Simulation summary

| crystal | symmetry | functional | bulk elastic modulus [GPa] |
|---|---|---|---|
| In3P2As | C222 | GFN1-xTB (tight binding) | 62 |
| RuAgZn2 | #123 | DFT (PBEsol) | 167 |
| HfNb2CN2 | #107 | MACE-MPA-0 (machine-learned potential) | 297 |
| ScTi2PdN | #140 | DFT (PBEsol) | 174 |
| Ag2ZnGeSe2S2 | #5 | PET-OMAD-S (machine-learned potential) | 61 |
| BaNi2Si | #59 | PET-OMat-S (machine-learned potential) | 61 |
| InAl4P4As | #160 | DFT (PBEsol) | 79 |
| CaPdO3 | #182 | SevenNet-0 (machine-learned potential) | 92 |